* α-cristobalite SiO2(101) with 4.9 single silanols per nm², band of the O-H stretch of hydrogen-bonded OH bonded to Ge (mixed with the O-H stretch of hydrogen-bonded OH bonded to Si; the lower in wavenumber of 2 such; one mode per cell) at the reacting site before the step Ge-O-H* + Hf(NMe2)4 → Ge-O-Hf(NMe2)3* + HNMe2 (earlier: GeCl4 binds at O-H and loses Cl as HCl, then H2O replaces the grafted group's Cl with OH, releasing HCl (three times)), 1.6 nm² cell: r2SCAN+rVV10 (remark: such values missed their lab check in r2SCAN+rVV10; rough for a hydrogen-bonded group) anharmonic frequency (Morse estimate) 3119 cm⁻¹
* OH-terminated α-Al$_2$O$_3$(0001) with 15.3 bridging OH nm⁻², band of the O-H stretch of weakly hydrogen-bonded OH bonded to two Al (the higher in wavenumber of 2 such; one mode per cell) at the reacting site before the step O-SiMe3* + AlMe3 → O-AlMe2* + SiMe4 (earlier: SiMe3(NMe2) binds at O-H and loses NMe2 as HNMe2), computational cell 1.4 nm² in area: r2SCAN+rVV10 (remark: such values missed their lab check in r2SCAN+rVV10; rough for a hydrogen-bonded group) anharmonic frequency (Morse estimate) 3699 cm⁻¹
* a-InGaZnO$_4$ terminated by OH at an areal density of 6.9 nm⁻², band of the O-H stretch of weakly hydrogen-bonded OH bonded to Ga and In (one mode per cell) at the reacting site before the step O-Si(SiCl3)Cl2* + H2O → O-Si(SiCl3)Cl(OH)* + HCl (earlier: Si2Cl6 binds at O-H and loses Cl as HCl; SiCl3 = trichlorosilyl), computational cell 1.2 nm² in area: r2SCAN+rVV10 (remark: such values missed their lab check in r2SCAN+rVV10; one small patch, and a learned potential made the glass; rough for a hydrogen-bonded group) anharmonic frequency (Morse estimate) 3515 cm⁻¹
* β-Si$_3$N$_4$(0001) functionalized with NH$_2$ at 6.0/nm² and NH at 6.0/nm², band of the antisymmetric N-H stretch of hydrogen-bonded NH2 bonded to Hf and Si (one mode per cell) at the reacting site after the step N-H* + HfCl4 → N-HfCl3* + HCl, computational cell 1.5 nm² in area: r2SCAN+rVV10 (remark: such values missed their lab check in r2SCAN+rVV10; the product may have lower forms; rough for a hydrogen-bonded group) anharmonic frequency (Morse estimate) 3301 cm⁻¹